Simulation summary

When an O atom (bonded to 3 In and 1 Ga; 3.12 Å from the defect) at interstitial H (charge -1; as a hydroxyl; nearest metals In at 2.7 Å, In at 2.7 Å, In at 2.9 Å, In at 3.0 Å and Ga at 3.0 Å) in amorphous multicomponent oxide with In, Ga and Zn cations in a mole ratio of 3:1:1 is calculated with LAK on r2SCAN geometries (remark: such values missed their lab check; a learned potential made the glass; metals trap two of the electrons, and in HSE06 such forms are almost never as stable as charge +1; the sign means little, as η is near 1), the ¹⁷O QCC (C_Q) is -1.23 MHz.
We ran optB88-vdW//rev-vdW-DF2 on cyclo[C(CH(CH₂)₂)CCHC(CH₃)(O)CCH]_ad + O_ad → cyclo[C(CH(CH)(CH₂))CCHC(CH₃)(O)CCH]_ad + OH_ad on the (10-15) surface of Ru (remark: the same calculation in rev-vdW-DF2 missed its lab check) and found that its activation energy relative to the separately adsorbed reactants is 1.53 eV.
When a substrate-free film of 8 cation planes cut parallel to (100) from a halite-type ZnO crystal (Fm-3m) (uncovered surfaces) is calculated with one-shot HSE06 on r2SCAN+rVV10 orbitals and geometries (remark: not checked against measurements), the surface energy (mean of both faces) is 0.66 J/m2, the total energy minus that of bulk wurtzite (B4, P63mc) is 349.6 meV per cation and the energy of the crystal that it was cut from relative to the bulk wurtzite (P63mc) phase is 256.7 meV per cation.
We ran ωB97X-D3(BJ) on InCl₃ + AlH(CH₃)₂ → InHCl₂ + Al(CH₃)₂Cl (gas-phase ligand exchange) and found that its ΔSr(T = 298 K, P = 1 bar) is 8.0 J/(mol K) and its ΔZPE_rxn is 1.2 kJ mol⁻¹.
We ran ωB97X-D3(BJ) on gaseous InF2I⁻ (doublet, anion of: difluoroiodoindium) and found that its centre-to-ligand In–F distance is 2.018 Å, its In–I distance is 2.762 Å, its θ(F–In–F) is 104 degrees and its F–In–I angle is 108 degrees.
When CH₃CH₂CH₂CH(ads) → CH₃CH₂CH₂C(ads) + H(ads) on TiSi(210) (Si termination, b < c < a setting) is calculated with harmonic transition-state theory on rev-vdW-DF2 (remark: this method missed its lab check on barriers), the base-10 logarithm of the forward reaction rate constant in s⁻¹ at 200 °C is 4.8, the base-10 logarithm of the forward reaction rate constant in s⁻¹ at 300 °C is 6.3, the base-10 logarithm of the forward reaction rate constant in s⁻¹ at 400 °C is 7.4 and the log10(k_rev/s⁻¹) at 300 °C, per site at unit coverages is 8.9.
When wolfram (W) (space group Im-3m, no. 229) (biaxial tension, εxx = εyy, σzz = 0, z ⊥ (100)) is calculated with r2SCAN, the length of the most stretched W–W bond at 9% biaxial strain is 3.452 Å, the length of the most stretched W–W bond at 9.5% biaxial strain is 3.468 Å and the length of the most stretched W–W bond at 10% biaxial strain is 3.484 Å.
We ran LAK on F on O's site in a stack of monoclinic HfO₂(001) between Ti₃AlC(001) electrodes (3-fold Hf-coordinated site in m-HfO₂, 8.6 Å from the electrode's outermost plane at interface 1, 7.5×10¹³ cm⁻²) (remark: one site in one model; far spins add noise; not checked against measurements) and found that its defect formation energy, EF set by the metal electrode, μ from the total energies of the F₂ and O₂ molecules is 0.89 eV.
We ran rev-vdW-DF2 on C2 adsorbed on Si-terminated tetragonal MoSi2(112) and found that its smallest bond length between C of the adsorbate and Si of the surface is 1.80 Å, its smallest bond length between C of the adsorbate and Mo of the surface is 2.16 Å and its C–C bond distance in the adsorbate is 1.38 Å.
When the aqueous cleavage of the Si-Si bond of Si(SiH3)(PH2)(OH)-SiH3 (a cluster model of silicon with phosphorus) by F⁻ (3 further explicit waters, etchant at 1 mol/L, an alternative to the lowest path found, associative path) is calculated with DLPNO-CCSD(T)/CBS//B3LYP-D4 plus ωB97M-V/SMD solvation (remark: this method missed its lab check), the free energy of activation ΔG_act (25 °C, max. rise from reactants or any prior minimum) is 72.5 kJ mol⁻¹.
We ran PBEsol on wurtzite BeO with Zn on 50% of the cation sites (stress-free, one quasi-random Be24Zn24O48 cell, single domain) (remark: not checked against measurements) and found that its e33 is 1.08 C m⁻², its e31 is -0.43 C m⁻², its e15 is -0.29 C m⁻² and its e31,f piezoelectric coefficient of a substrate-clamped film is -0.84 C m⁻².
We ran RPBE//r2SCAN+rVV10 on the etch step *TiCl2 + *Cl → TiCl3(g) (the Ti is an adatom, and takes Cl from the terrace) on Ti(0001) with its terrace covered by 5.1 Cl per nm² (1.19 nm² supercell) (remark: not checked against measurements; its electronic state is in doubt; r2SCAN+rVV10's magnetism here may be an artefact; the open-shell product is less sure; the product is barely a minimum) and found that its energy to desorb the gaseous product is 2.84 eV.
We ran ωB97M-V//r2SCAN+rVV10 on ZnEt2 adsorbed on Ge(100)-(2×1), with one H on each dimer atom (coverage 0.78 per nm², reacted: split into ZnC2H5 (on Ge) and C2H5 (on Ge), 1 Zn-C bond opened) (remark: not checked against measurements; other products may be lower) and found that its reactive adsorption energy relative to the gas-phase molecule (negative = exothermic) is -0.88 eV.
We ran PBE0-D3(BJ)//ωB97X-D3(BJ) on the gas-phase dipolar dissociation e⁻ + ClO → O⁺ + Cl⁻ + e⁻ (remark: not checked against measurements) and found that its 0 K thermochemical limit for the reaction is 13.13 eV.
We ran r2SCAN ΔSCF on r2SCAN+rVV10 geometries on a C atom (bonded to H, 2 C and Pt) of intact adsorbed Pt(MeCp)Me3 on bare Ir(111) (coverage 0.98 per nm²) (remark: its lab check passed, but had no case like this) and found that its Fermi-referenced C 1s XPS binding energy calibrated to a single measured peak is 284.00 eV.
When interstitial Cu in amorphous Ru₅₀Ti₅₀ (starting positions at the largest voids, after relaxation, mean over sites) is calculated with PBEsol on r2SCAN geometries (remark: not checked against measurements; a learned potential made the glass; some hops don't start from their lowest state; the glass settled further at some sites), the E_sol at the saddle point of the easiest hop, referenced to bulk Cu is 1.21 eV.
When the reaction HfCp(NMe2)3 → C11H22HfN3* + H* (by C-H scission; HfCp(NMe2)3 = (cyclopentadienyl)tris(dimethylamido)hafnium) at a full inhibitor layer of HCOOH (bound by HCOOH → CHO2* + ½ H2; 6.7 per nm²) on clean Cu(111) surface (surface cell area 1.48 nm²) is calculated with optB88-vdW//r2SCAN+rVV10 (remark: not checked against measurements; the inhibitors move aside, over an unknown barrier), the energy change of reaction from isolated reactants to adsorbed products is -1.15 eV.
We ran r2SCAN-D4//ωB97X-D3(BJ) on the reaction AlF₂I(g) → AlF₂(g) + I(g) (remark: not checked against measurements) and found that its dissociation energy at 0 K is 3.41 eV.
When an isolated pair of neutral S and Sb atoms (lowest electronic state found, head-on collision, by centre-of-mass energy) is calculated with scalar-relativistic ωB97M-V (remark: not checked against measurements), the r_min(E = 1000 eV) is 0.577 Å and the r_min(E = 3000 eV) is 0.3881 Å.
We ran r2SCAN-D4//ωB97X-D3(BJ) on gas-phase negative ion formation via e⁻ + FeCl₂(CO)₄ → FeCl(CO)₄⁻ + Cl (remark: not checked against measurements; the double hybrid and the other functionals disagree) and found that its 0 K thermochemical limit for the reaction is -0.51 eV.
When nitrogen substituting for oxygen in amorphous InGaZnO₄ generated with a cooling rate of 3 K/ps (O site, d(Ga–O) = 1.89, 1.89, 1.92 Å in the defect-free cell) is calculated with DD-PBE0 (remark: a learned potential made the glass; not checked against measurements, and a related check on crystals missed; one site in one model; includes a lasting rearrangement of the glass), the (-/+) transition level below the conduction band is 1.17 eV and the (-/+) transition level above the valence band is 2.31 eV.
When CH2NCH adsorbed on Si-terminated CoSi2(111) is calculated with rev-vdW-DF2 (remark: this method missed its lab check), the reaction energy to form it from the gases CH₄, NH₃ and H₂ is 2.94 eV.
We ran HISS on the Va_O–Sn_Hf complex in baddeleyite-type hafnium(IV) oxide (O site, CN = 3 (Hf), d_avg = 2.08 Å, M = 0 μB (q = +2), 1 μB (q = +1), metastable at q = +1) (remark: one charge is never the lowest (negative U); the host also self-traps holes; such values missed their lab check) and found that its vertical emission energy for radiative hole capture at charge state +1 is 2.32 eV and its vertical photoionization energy for hole emission from charge state +2 is 5.73 eV.
We ran r2SCAN+rVV10//rev-vdW-DF2 on the reaction Al(CH3CH(CH3)O)(N(CH3)2)2* → Al(N(CH3)2)2* + CH3CH(CH3)O* on Al-terminated γ-TiAl(110) (remark: the same calculation in rev-vdW-DF2 missed its lab check; the slab's lower magnetic state isn't used) and found that its activation barrier relative to the adsorbed reactant is 0.87 eV and its ETS − E(gas-phase reactant) is -2.49 eV.
When the C_Si–Au_Si complex in diamond cubic elemental silicon (space group Fd-3m, no. 227) (charge -1, spin 1, about C3v symmetry, nucleus: Si with 4 Si at 2.36 Å, 7.69 Å from the atom with the most spin, mean of 6 alike) is calculated with DD-PBE0 on HSE06 geometries (remark: the isotropic part lacks core polarization), the ²⁹Si a_iso is -3.83 MHz and the ²⁹Si anisotropic HFCC A_aniso (A∥ = A_iso + 2A_aniso) is -0.96 MHz.
When a two-atom system of uncharged Mn and Pt in free space (lowest-lying state found, classical elastic scattering, repulsive part of the interaction, vs. relative kinetic energy) is calculated with scalar-relativistic CCSD(T) (remark: not checked against measurements; less sure, as one determinant describes the pair poorly), the elastic momentum-transfer cross section Qm at 100 eV is 4.19 Å².
We ran transition-state theory on HSE06-D3(BJ)//r2SCAN+rVV10 on the etch step *Ti + *OH + HBr(g) → *Ti-Br + H2O(g) (HBr turning OH into H2O, with its Br going to Ti; once the site has reacted with 1 HBr) on (001)-oriented tetragonal SrTiO₃ with a clean TiO₂-terminated surface (1.21 nm² supercell) (remark: not checked against measurements; a barrierless path may exist; the products lie above the transition state; the reference surface relaxed to a lower form) and found that its log10 of the first-order rate constant in s⁻¹ for reaction of the adsorbed reactant at 25 °C is 7.8, its log10 of the first-order rate constant in s⁻¹ for reaction of the adsorbed reactant at 250 °C is 10.0 and its log10 of the first-order rate constant in s⁻¹ for reaction of the adsorbed reactant at 600 °C is 11.2.
When baddeleyite-type TiO2 with 3 Zr for Ti in 8 formula units (single quasirandom configuration, fully relaxed at zero pressure) is calculated with PBEsol (remark: not checked against measurements; these methods wrongly put other TiO2 phases below rutile; the baddeleyite-type cell's phonons weren't tested), the ΔE vs. rutile is -53.0 meV per formula unit.
We ran PBEsol on polar orthorhombic (Pca21) Hf0.5Zr0.5O2 with Sn on 6.25% of the cation sites ((001) film at +2% biaxial strain, one quasi-random Hf15Zr15Sn2O64 cell) (remark: not checked against measurements) and found that its ⟨ε^S⟩, static relative permittivity is 26.6, its through-thickness static dielectric constant at fixed strain is 27.6, its ⟨ε∞⟩ is 5.30, its κ along the long axis a (static, fixed strain) is 21.6, its strain-clamped static dielectric constant εbb is 30.5 and its static k value along the polar c axis at fixed strain is 27.6.
When the reaction O-H* + HfCl4 → O-HfCl3* + HCl (first ligand exchange) on GaN(0001), with OH on three in four of the top Ga atoms and H2O on the rest (1.05 nm² supercell) is calculated with transition-state theory on HSE06-D3(BJ)//r2SCAN+rVV10 (remark: r2SCAN+rVV10 missed its lab check on barriers; other bonds change too; the polar slab has an unscreened field), the log₁₀ of the first-order rate constant for reaction from the adsorbed state, in s⁻¹, at 100 °C is -2.8, the log₁₀ of the first-order rate constant for reaction from the adsorbed state, in s⁻¹, at 200 °C is 0.4, the log₁₀ of the first-order rate constant for reaction from the adsorbed state, in s⁻¹, at 300 °C is 2.5 and the log₁₀ of the first-order rate constant for reaction from the adsorbed state, in s⁻¹, at 400 °C is 4.0.
We ran r2SCAN with HSE06 band edges on the point defect Pᵢ in zirconium(IV) oxide (ZrO₂) (space group Pca2₁, no. 29) (best-case growth conditions for incorporation, μ_P = 0 eV with the elemental standard state as zero) (remark: a lower state may be missing; not checked against measurements) and found that its charge-state +3 formation energy (EF at the VB maximum) is -4.90 eV, its charge-state +2 formation energy (EF at the VB maximum) is -0.86 eV, its charge-state +1 formation energy (EF at the VB maximum) is 2.11 eV, its charge-state 0 formation energy (EF at the VB maximum) is 6.41 eV, its charge-state -1 formation energy (EF at the VB maximum) is 9.70 eV and its charge-state -2 formation energy (EF at the VB maximum) is 13.94 eV.
We ran HSE06+rVV10 on r2SCAN+rVV10 geometries on Au adatom on a free-standing 1H-MoS₂ monolayer containing a single top-layer S vacancy (deposited from above, final relaxed position, 80 atoms in the periodic sheet) and found that its E_HOMO vs. vacuum level on the side with the atom is -5.35 eV and its LUMO level, with the atom-side vacuum level as zero is -4.55 eV.